First-principles data

- rubidium nickel gold fluoride Rb2NiAuF6 (P4/mmm, No. 123): r2SCAN+U total magnetic moment per atom 0.00 μB/atom
- cadmium neptunium fluoride CdNpF6 (Fm-3m, No. 225): DFT-r2SCAN total magnetic moment per atom 0.00 μB/atom